DFT results

* Si(100)-(2×1):H with H–Si–Si–H dimers, surface Si atom (bonded to Si, and to 2 F and N of the adsorbate; 1.2 Å above the adsorbate-free surface's top heavy atom) beside reacted NF3 (split into FN (on Si) and 2 × F (on Si)), areal coverage of 0.85 per square nanometer: r2SCAN+rVV10 (remark: other products may be lower) bond distance R(Si–Si) 2.34 Å, Si(surface)-F(adsorbate) bond distance 1.59 Å, Si(surface)-N(adsorbate) bond distance 1.73 Å